Computed values

compound, symmetry, case, functional, remark, result
non-crystalline In–Ga–Zn oxide with [In]:[Ga]:[Zn] = 1:1:2, -, "O atom (neighbours Ga at 1.87 Å (which has 3 O), Zn at 2.01 Å (4 O), Zn at 2.01 Å (4 O), In at 2.14 Å (6 O); 2.82 Å from the defect) at an O vacancy (charge +1; the missing O was bonded to 2 Ga and 1 Zn; nearest metals Ga at 1.5 Å, Ga at 1.8 Å, Zn at 2.0 Å, In at 3.2 Å and Zn at 3.2 Å)", HSE06 on r2SCAN geometries, a learned potential made the glass; the structure isn't a minimum in HSE06; this form is never the stable one in HSE06, integrated s spin density within the atom's PAW sphere 0.004 electrons; p spin population ρ_p inside the atom's PAW sphere 0.062 electrons
one H atom captured in an O vacancy in a-InGaZnO_x (In:Ga:Zn = 5:1:6), -, "site mean, E_F set to the CBM, μ values = ½E(O2) and ½E(H2)", HISS, "a learned potential made the glass; not checked against measurements; some of its traps are shallow in r2SCAN, and may ionise in a larger cell", formation energy in charge state -1 4.72 eV
one V atom on free-standing graphene with a six-atom hole (one ring), -, -, r2SCAN+rVV10, "not checked against measurements; the atom falls into the opening, which then holds it; leaving the opening costs more", out-of-plane migration barrier through the layer from the landing site 0.00 eV
"B2H6 adsorbed on bare Ge(100), with buckled dimers (p(2×2))", -, "coverage 0.78 per nm², intact", rev-vdW-DF2//r2SCAN+rVV10, "the same calculation in r2SCAN+rVV10 missed its lab check; at best metastable, as a reacted form is lower in r2SCAN+rVV10", "energy of adsorption, negative when adsorption is favorable -0.32 eV"
"alpha-cristobalite SiO2 (101) surface, single silanol coverage 4.9 /nm²", -, "reaction O-SiMe2(NMe2)* + N2H4 → O-SiMe2(NHNH2)* + HNMe2 (co-reactant's ligand exchange; following O-H* + SiMe2(NMe2)2 → O-SiMe2(NMe2)* + HNMe2; the grafted Si is bonded to one O of the surface), surface supercell of 1.63 nm²", rev-vdW-DF2//r2SCAN+rVV10, not checked against measurements, "ΔE_ads before reaction (negative if bound) -0.84 eV; ΔE_rxn from the separated reactants to the separated products 0.26 eV; reaction energy for the lowest-energy site found, between separated reactants and separated products -0.07 eV; energy of reaction from isolated reactants to adsorbed products, before any product desorbs -0.10 eV; desorption energy of the gaseous product 0.36 eV"
ordinary bond between two Si atoms near the SiO2/Si(001) boundary in model 3, -, "1.6 Å into the Si from interface 1, total charge +1, reaction: Si-H-Si → Si-Si + H on a nearby anion", hybrid DFT (HSE06), one path at one site in one model; the products have a lower arrangement; not checked against measurements, energy of the transition state relative to the final state 0.91 eV; energy change of the reaction (products minus reactants) 0.55 eV
"H-covered Si(001)-2×1, with one Sn atom in the nearest like top site that isn't bonded to the site", -, "reaction H* + H* → H2(g) (recombinative desorption) at neighbouring atoms of two dimers in one row (Si-H and Si-H), surface supercell of 2.36 nm²", RPBE//r2SCAN+rVV10, not checked against measurements, "reaction energy to the separated products 2.09 eV; ΔE_rxn (adsorbed products, before desorption) 2.11 eV; desorption energy of the gaseous product -0.02 eV"
non-crystalline In–Ga–Zn oxide with [In]:[Ga]:[Zn] = 3:1:2, -, "Ga atom (bonded to 4 O; 2.33 Å from the defect) at interstitial H (charge -1; as a hydroxyl; nearest metals Ga at 2.3 Å, In at 2.7 Å, In at 2.7 Å, Zn at 3.1 Å and In at 3.2 Å)", HSE06 on r2SCAN geometries, "such values missed their lab check; a learned potential made the glass; metals trap two of the electrons, and in HSE06 such forms are almost never as stable as charge +1; includes a lasting rearrangement of the glass", NQCC C_Q for Ga-71 17.1 MHz
"Cu2O(100) with a bridging OH density of 5.6 nm⁻², as a model of the native oxide on Cu", -, "reaction O-H* + Hf(NMe2)4 → O-Hf(NMe2)3* + HNMe2 (Hf(NMe2)4 = tetrakis(dimethylamido)hafnium) at a full inhibitor layer of acetylacetone (enol) (bound by Hacac + OH* → C5H7O2* + H2O; 2.8 per nm²), 1.43 nm² surface unit cell, gas-phase pressure of 10 Pa", transition-state theory on optB88-vdW//r2SCAN+rVV10, not checked against measurements; with estimated vibrations, "Arrhenius activation energy at 250 °C, relative to the adsorbed state 2.42 eV; common logarithm of the forward reaction rate coefficient (per second, from the adsorbed state) at 250 °C -13.4; log10 of the rate constant of the reverse reaction in s⁻¹ at 250 °C 5.5; log10 of the reactive uptake coefficient at 250 °C -25.9"
CH2CCH2 adsorbate on an ε-TaN(10-11) slab with N termination, -, -, rev-vdW-DF2, -, "shortest C-Ta distance (adsorbate C, surface Ta) 2.19 angstrom; shortest H-Ta distance (adsorbate H, surface Ta) 2.13 angstrom; longest C-H bond length in the adsorbate 1.14 angstrom; d_max(C-C) within the adsorbate 1.49 angstrom"
B4C, "Cm, monoclinic", Cr interstitial defect (Cr_{i}), r2SCAN with HSE06 band edges, a lower state may be missing; less sure for a partly filled d or f shell; the host's gap may be too narrow, (+1/0) thermodynamic transition level above the valence band edge 1.69 eV; (+1/0) thermodynamic transition level below the conduction band edge 2.11 eV; (0/−1) thermodynamic transition level above the valence band edge 2.92 eV; (0/−1) thermodynamic transition level below the conduction band edge 0.87 eV; (−1/−2) thermodynamic transition level above the valence band edge 3.28 eV; (−1/−2) thermodynamic transition level below the conduction band edge 0.52 eV
gas-phase reaction e + FeI → I⁺ + Fe + 2e, -, -, B2GP-PLYP-D3(BJ)//ωB97X-D3(BJ), "not checked against measurements; includes a large, rough spin-orbit shift; a ground state's spin is unsure", thermochemical onset at 0 K 12.38 eV
the gas-phase ligand exchange Rh(CH2CHCH2)3 + SiH2Cl2 → Rh(CH2CHCH2)2Cl + SiH2ClCH2CHCH2, -, -, PW6B95-D3(BJ)//ωB97X-D3(BJ), "not checked against measurements; part of the path wasn't followed, so the barrier may be higher", activation enthalpy at 298 K relative to the separated reactants on the singlet surface 58.4 kJ mol⁻¹
isolated system of one neutral technetium atom and one neutral silver atom, -, "lowest electronic state found, relative to the separated-atom limit", scalar-relativistic CCSD(T), not checked against measurements, potential energy of interaction with the atoms 0.4 Å apart 5561.9 eV; potential energy of interaction with the atoms 0.5 Å apart 2910.5 eV; potential energy of interaction with the atoms 0.6 Å apart 1667.3 eV; potential energy of interaction with the atoms 0.7 Å apart 974.2 eV; potential energy of interaction with the atoms 0.8 Å apart 564.9 eV; potential energy of interaction with the atoms 0.9 Å apart 335.8 eV
clean (100) surface of tungsten, -, "one impact of a neutral 15 eV He atom, normal impact, aim point at in-plane distances of 1.45 and 1.70 Å from two outermost-layer W atoms, sample at 0 K, depths referenced to the topmost host atom, negative outward", r2SCAN molecular dynamics, "one trajectory, not a mean", net potential-energy increase ΔE_p after 89.4 fs 1.65 eV
"otherwise H-covered Si(001)-2×1, with one C atom in the nearest like top site that isn't bonded to the site", -, "reaction SiH2Cl2(g) → SiH2Cl* + Cl* (dissociative adsorption) at the two atoms of one dimer (bare Si and bare Si), 2.36 nm² cell", HSE06-D3(BJ)//r2SCAN+rVV10 with a CCSD(T) cluster correction, not checked against measurements, ΔE_ads before reaction (negative if bound) -0.50 eV; reaction energy from separated reactants to product -2.38 eV